Simulation summary

At the DFT (r2SCAN) level, AgZnF5 in P-1 shows a volume of 14 Å³ per atom.
At the DFT (r2SCAN) level, Fr3AmSb2O6 in P-3m1 shows a volume of 24 Å³ per atom.
At the r2SCAN+U+rVV10 level, NiPt(NH3)4(C2O4)2·4H2O in I222 shows a volume of 9 Å³ per atom.
According to DFT (r2SCAN), ZrRhIrAl in F-43m has a volume of 16 Å³ per atom.